Simulation summary

compound & space group & case & functional & remark & result \\
\hline
zinc-blende gallium arsenide & F-43m & H interstitial neighboring an As antisite on the Ga site (H_i–As_Ga), charge 0, spin 1/2, about C3v symmetry, nucleus: As with 1 H at 1.56 Å and 3 As at 2.52 Å, part of the defect, 2.52 Å from the atom with the most spin & PBEsol on HSE06 geometries & this charge is never the stable one & ⁷⁵As nuclear quadrupole coupling constant -70.7 MHz; net unpaired spin inside the atomic Voronoi polyhedron 0.102 electrons \\
wurtzite gallium nitride & - & substitutional Fe on the Ga site neighboring substitutional As on the N site (Fe_Ga–As_N), charge +1, spin 2, about C3v symmetry, nucleus: As with 1 Fe at 2.30 Å and 3 Ga at 2.32 Å, part of the defect, 2.3 Å from the atom with the most spin & HSE06 & may be spin-contaminated & ⁷⁵As nuclear quadrupole coupling constant 267 MHz; EFG asymmetry parameter η 0.00; net unpaired spin inside the atomic Voronoi polyhedron -0.216 electrons; s-orbital spin population in the atom's PAW sphere 0.001 electrons; PAW-sphere p spin population of the atom -0.143 electrons; d-orbital spin population in the atom's PAW sphere 0.003 electrons \\